{"compound": "HNEt2 adsorbed on Si(100)-(2×1), with one Cl on each dimer atom", "system": "coverage 0.85 × 10¹⁴ cm⁻², molecular state", "method": "rev-vdW-DF2//r2SCAN+rVV10", "remark": "not checked against measurements", "adsorbate binding energy E_b (more negative = stronger binding) [eV]": -0.33}
{"compound": "HexSH adsorbed on amorphous HfO2 with 6.7 OH per nm²", "system": "coverage 0.84 × 10¹⁴ cm⁻², molecular state", "method": "ωB97M-V//r2SCAN+rVV10", "remark": "not checked against measurements; one small patch, and a learned potential made the glass", "adsorbate binding energy E_b (more negative = stronger binding) [eV]": -1.34}
{"compound": "Pt2Si (diplatinum silicide)", "space_group": "I4/mmm", "system": "(213)-oriented surface, outer planes as cut: Pt/Pt/Si/Pt at depths of 0.0/0.7/1.0/1.3 Å, axes: 4.0 × 4.0 × 6.0 Å", "measured": "Pt2Si (I4/mmm): work function = 5.6 eV (approximate mid-value of reported values)", "method": "RPBE//rev-vdW-DF2", "remark": "not checked against measurements", "work function Φ [eV]": 4.69}
{"compound": "SiO2/Si(110)", "system": "Si atom (bonded to 3 O at 1.62 to 1.63 Å and 1 Si at 2.55 Å; 1.3 Å from the defect's centre; 5.3 Å into the amorphous SiO2 from the interface) at an O vacancy (charge 0; 5.5 Å into the amorphous SiO2 from the interface) in a stack", "method": "PBEsol ΔSCF on HSE06 geometries", "remark": "atoms' shifts narrowly missed their lab check; one small model of the interface; the frozen core made Si's shifts 12% too large in test molecules", "ΔE_B(Si 2p) relative to the same atom in the defect-free system [eV]": -0.54, "Si 2p core-level shift in the initial-state approximation, with respect to the same atom in the absence of the defect [eV]": 0.04, "final-state (screening) contribution to the Si 2p binding energy shift relative to the same atom in the defect-free structure [eV]": -0.58}
{"compound": "system of one Se atom and an unsupported 1H-WS2 monolayer with one vacant S site in its upper face", "system": "where it lands from above", "method": "r2SCAN+rVV10", "height above the sheet's mid-plane [Å]": 1.74, "Bader charge q on the Se atom [e]": -0.50, "magnetic moment in the PAW sphere of Se [μB]": 0.00, "nearest-neighbor distance from guest Se to sheet W [Å]": 2.53, "largest sheet-atom displacement [Å]": 0.19, "total magnetic moment [Bohr magnetons]": 0.00}
{"compound": "TiSi (titanium monosilicide)", "space_group": "Pnma", "system": "oxygen trapped by the titanium vacancy, O coordination: 1 Si + 2 Ti", "method": "PBEsol on rescaled r2SCAN geometries", "remark": "not checked against measurements", "ZPE-uncorrected E_bind(O_i–vacancy) with attraction taken as positive [eV]": 1.00, "E_b(O–vacancy) for interstitial O (positive = bound, incl. r²SCAN ZPE) [eV]": 1.01}
{"compound": "AlH3(N(CH3)3)* → AlH2(N(CH3)3)* + H* on Al-terminated Al3Ta(110)", "method": "optB88-vdW//rev-vdW-DF2", "remark": "this method puts whole depositions too far uphill", "reaction energy relative to isolated adsorbed species, without coadsorbate interactions [eV]": 0.36}
{"compound": "α-quartz silica", "space_group": "P3221", "system": "complex of a C atom occupying a Si lattice site and a Cu interstitial defect, charge 0, spin 1/2, about C2 symmetry, nucleus: Cu with 2 O at 1.78 Å and 1 C at 1.91 Å, part of the defect and with the most spin", "method": "HSE06", "remark": "transition-metal guests' couplings missed their lab check; much of the isotropic part may be the PAW potential's error; the orbital term is left out, and may be large", "A_iso(⁶³Cu) [MHz]": -216}
{"compound": "zinc-blende AlAs", "space_group": "F-43m", "system": "Be on Al's site, charge -1, no free-carrier scattering, 1e20 defects/cm³", "method": "PBEsol (partly with r2SCAN force constants) + T-matrix and Boltzmann transport", "remark": "the same calculation in r2SCAN missed its lab check on dopants that give free carriers", "mean phonon-defect scattering rate at 0.5 THz (mass perturbation only) [ns⁻¹]": 0.0011, "mean phonon-defect scattering rate at 1 THz (mass perturbation only) [ns⁻¹]": 0.020, "mean phonon-defect scattering rate at 1.5 THz (mass perturbation only) [ns⁻¹]": 0.12, "mean phonon-defect scattering rate at 2 THz (mass perturbation only) [ns⁻¹]": 0.65, "mean phonon-defect scattering rate at 3 THz (mass perturbation only) [ns⁻¹]": 5.6, "mean phonon-defect scattering rate at 4 THz (mass perturbation only) [ns⁻¹]": 7.3}
{"compound": "Zr-doped rutile TiO2 (1 Zr replacing Ti in 8 formula units)", "system": "epitaxial (101) film fully strained on RuO2, P-1 phase", "method": "PBEsol", "remark": "not checked against measurements; for one orientation of the dopants", "ΔE_strain relative to the unstrained structure [meV per formula unit]": 42.3, "mean in-plane stress (positive for tension) [GPa]": -8.6, "film in-plane strain set through the basal cell parameter (positive in tension) [%]": -3.63, "in-plane strain imposed via lattice parameter c (positive = tensile) [%]": 3.79}
{"compound": "the gas-phase dissociative electron attachment e⁻ + CF3OH → CF3O + H⁻", "system": "parent molecule: trifluoromethanol", "method": "CCSD(T)//ωB97X-D3(BJ)", "remark": "not checked against measurements", "thermochemical threshold E_th(0 K) [eV]": 4.35}
{"compound": "gaseous AlMe2(NEt2)", "system": "name: (diethylamido)dimethylaluminium", "method": "binary-encounter-Bethe (BEB) theory on Hartree-Fock orbitals with an ωB97M-V threshold", "remark": "not checked against measurements", "maximum total electron ionization cross section σ_max [Å²]": 22.0, "electron impact energy at maximum σ_ion [eV]": 72}
{"compound": "cation-anion co-doped HfO2 (Nb on 3.12% of metal sites, N on 1.56% of anion sites) in the antipolar orthorhombic Pbca phase", "system": "stress-free, Hf31NbO63N SQS supercell, one configuration", "method": "LDA", "remark": "not checked against measurements", "energy referenced to the polar Pca21 structure [meV per formula unit]": -16.3}
{"compound": "Ba-doped m-ZrO2 (P21/c), 3.12 cat% Ba, with 1.56% compensating O vacancies", "system": "coherent with the (111) plane of the polar phase at +1% biaxial strain, in its own most stable orientation, one SQS supercell (Zr31BaO63)", "method": "LDA", "remark": "not checked against measurements", "shortest pseudocubic lattice parameter [Å]": 4.914, "middle pseudocubic lattice parameter [Å]": 5.066, "longest edge of the pseudocubic cell [Å]": 5.284}
{"compound": "InGaZnO4 in the amorphous phase", "system": "Zn atom (bonded to 4 O; 3.15 Å from the defect) at an O vacancy (charge 0; the missing O was bonded to 1 In, 1 Ga and 1 Zn; nearest metals Ga at 1.7 Å, Zn at 1.8 Å, In at 2.4 Å, Zn at 3.2 Å and In at 3.4 Å)", "method": "r²SCAN", "remark": "not checked against measurements; a learned potential made the glass; with the core hole its sign may differ", "Zn 1s binding energy shift without final-state effects, relative to the Zn average in the defect-free film [eV]": -0.04, "initial-state Zn 1s core-level shift (CLS) from the same atom's binding energy in the pristine structure [eV]": 0.00}
{"compound": "isolated Ti⁰–I⁰ atom pair", "system": "lowest electronic state found, classical scattering, repulsive part of the potential, vs. center-of-mass energy", "method": "scalar-relativistic MP2", "remark": "not checked against measurements; less sure, as one determinant describes the pair poorly", "momentum-transfer cross section at 100 eV [Å²]": 4.84, "momentum-transfer cross section at 300 eV [Å²]": 2.93, "momentum-transfer cross section at 1000 eV [Å²]": 1.49, "momentum-transfer cross section at 3000 eV [Å²]": 0.758}
{"compound": "Ta((CH3)3CNH)(NH3) adsorbed on N-terminated ε-TaN(10-11)", "method": "rev-vdW-DF2", "C–N bond distance in the adsorbate [Å]": 1.50}
{"compound": "layered hexagonal ZnO doped with 33.3 cat% Mg, held flat", "system": "pinned to the wurtzite polymorph's (0001) surface mesh, biaxial in-plane strain of +3%, cation disorder from a single Zn32Mg16O48 SQS", "method": "r2SCAN+rVV10", "remark": "not checked against measurements", "unit-cell parameter a [Å]": 3.336, "c-axis lattice parameter [Å]": 4.492}
{"compound": "vacant N site near the interface of Si3N4 on both polar faces of Al0.25Ga0.75N", "system": "4.0 Å from the N-face Al0.25Ga0.75N (000-1) interface (interface 2) into the amorphous Si3N4, bonded to 3 Si", "method": "r²SCAN", "remark": "one site in one model; not converged with the cell's size; the same calculation in HSE06 missed its lab check", "+3/+1 trap level above the Al0.25Ga0.75N valence band edge [eV]": 1.41}
{"compound": "gaseous InF3(SMe2)⁻", "system": "doublet, anion of: (dimethyl sulfide)trifluoroindium", "method": "ωB97X-D3(BJ)", "distance from the indium centre to a ligand fluorine atom [Å]": 2.066, "d(In–S) [Å]": 2.848, "θ_min(F–In–F) [°]": 109, "largest angle subtended at In by two F atoms [°]": 125, "narrowest F–In–S angle [°]": 75, "max. bond angle F-In-S [°]": 79}
{"compound": "Mg-Sn co-doped wurtzite GaN with 8.33% Mg and 8.33% Sn on the cation sites", "system": "zero stress, one Ga40Mg4Sn4N48 special quasirandom structure (SQS), single-domain", "method": "r2SCAN+rVV10", "remark": "not checked against measurements", "stiffness coefficient C11 [GPa]": 334, "stiffness coefficient C12 [GPa]": 130, "stiffness coefficient C13 [GPa]": 97, "stiffness coefficient C33 [GPa]": 352, "stiffness coefficient C44 [GPa]": 88}
{"compound": "single Cl-for-O substitution in an amorphous oxide with cation composition In:Ga:Zn = 2:3:1", "system": "in place of O that was bonded to Ga at 1.88 and 2.02 Å, Zn at 2.12 Å and In at 2.22 Å, Fermi energy at the conduction band edge, with respect to ½Cl2 and ½O2", "method": "r²SCAN", "remark": "a learned potential made the glass; not checked against measurements; one site in one model", "energy of formation for charge state +1 [eV]": 2.37}
{"compound": "layered hexagonal (held flat) AlN with In on 33.3% of the cation sites", "system": "clamped to the wurtzite phase's (0001) plane at +2% biaxial strain, one quasi-random Al32In16N48 cell", "method": "r²SCAN", "remark": "not checked against measurements", "relative energy with respect to the wurtzite film [meV per formula unit]": 397.3}
{"compound": "monoclinic zirconia", "system": "complex of a C atom occupying an O lattice site and an O vacancy, most stable geometry for each charge state", "method": "HSE06", "remark": "the supercell may bias an open shell's anisotropy; not checked against measurements", "defect level E(0/-1) − E_v, hydrostatic strain with ΔV/V₀ = -1.5% [eV]": 4.416, "defect level E(0/-1) − E_v, hydrostatic strain with ΔV/V₀ = +1.5% [eV]": 4.404, "(0/-1) charge transition level above the VBM at -2% biaxial strain in the (001) plane [eV]": 4.532, "(0/-1) charge transition level above the VBM at +2% biaxial strain in the (001) plane [eV]": 4.345, "(0/-1) charge transition level above the VBM at -1% strain under uniaxial stress along [100] [eV]": 4.438, "(0/-1) charge transition level above the VBM at +1% strain under uniaxial stress along [100] [eV]": 4.369}
{"compound": "bare TiN(100)", "system": "O atom (bonded to N, and to Ti of the surface) of intact adsorbed NO, coverage 0.86 per nm²", "method": "PBEsol ΔSCF on r2SCAN+rVV10 geometries", "remark": "not checked against measurements", "O 1s CLS relative to O coordinated to 2 H in an isolated H2O molecule, with the pre-adsorption surface work function added [eV]": -5.54}
{"compound": "second transition state in the aqueous cleavage of the Si-O bond of Si(OH)F2-OH by HF2⁻", "system": "3 further explicit waters, etchant at 1 mol/L, associative path; at this point: Si-O forms and H transfer", "method": "B3LYP-D4/C-PCM", "distance between the central Si and the leaving O [Å]": 1.740, "imag. freq. (abs. value) [1/cm]": 71, "r(Si–O, forming) [Å]": 2.934, "angle between the forming bond and the leaving-group bond [°]": 83}
{"compound": "O-vacancy defect in a-In-Ga-Zn-O of metal composition In:Ga:Zn = 1:4:1 (atomic)", "system": "realization no. 2 of the 174-atom cell, electron chemical potential at the CBM, atomic reference ½O2", "method": "DD-PBE0", "remark": "a learned potential made the glass; not checked against measurements", "sum of the lowest formation energy and the long-range migration barrier, charge +2 [eV]": 5.19}
{"compound": "polar orthorhombic (Pca21) Hf0.5Zr0.5O2 with Sc on 6.25% of the cation sites and compensating vacancies on 1.56% of the O sites", "system": "stress-free, one quasi-random Hf15Zr15Sc2O63 cell, uniform polarization reversal with the polar and spacer layers swapping roles", "method": "r2SCAN+rVV10", "remark": "not checked against measurements", "energy difference between the reversed and initial states at fixed dopant positions [meV per formula unit]": 13.1, "spontaneous polarization P_s (half the switched charge along c) [μC/cm2]": 49.8}
{"compound": "bare W(110)", "system": "reaction MoCl5 → MoCl4* + Cl* at a full inhibitor layer of p-toluidine (bound by toluidine → C7H8N* + ½ H2; 2.0 per nm²), less one molecule per cell,, 1.48 nm² cell", "method": "optB88-vdW//r2SCAN+rVV10", "remark": "not checked against measurements; from a constrained structure, not a true saddle", "saddle-point energy relative to the isolated reactants [eV]": -6.88, "activation barrier from the adsorbed state [eV]": 0.15, "TS energy on the inhibited surface relative to that on the uninhibited surface, each at its best site [eV]": -0.89}
{"compound": "bare Pt(111)", "system": "reaction Mo(NtBu)2(NMe2)2 → C12H29MoN4* + H* (by C-H scission; Mo(NtBu)2(NMe2)2 = bis(tert-butylimido)bis(dimethylamido)molybdenum), 1.07 nm² cell", "method": "rev-vdW-DF2//r2SCAN+rVV10", "remark": "not checked against measurements; its electronic state is in doubt", "reaction energy with the products still adsorbed, referenced to the separated reactants [eV]": -3.35}
{"compound": "Pca2₁ Hf0.5Zr0.5O2 with 12.5% Nd on cation sites, compensated by vacancies on 3.12% of O sites", "system": "zero stress, single Hf14Zr14Nd4O62 SQS, single domain, axis 1 ∥ long axis, axis 3 ∥ P (fluorite reference)", "method": "HSE06", "remark": "not checked against measurements", "d33 piezoelectric coefficient [pm/V]": -1.0, "d31 piezoelectric coefficient [pm/V]": -1.0, "d32 piezoelectric coefficient [pm/V]": -2.3, "d15 piezoelectric coefficient [pm/V]": 0.8, "d24 piezoelectric coefficient [pm/V]": 8.1, "piezoelectric strain coefficient d33,f of a laterally clamped film, along c [pm/V]": -2.07}
{"compound": "Al3Sc (scandium trialuminide)", "space_group": "Pm-3m", "system": "(111)-oriented surface", "method": "r2SCAN+rVV10//rev-vdW-DF2", "remark": "not checked against measurements", "work function Φ [eV]": 4.42}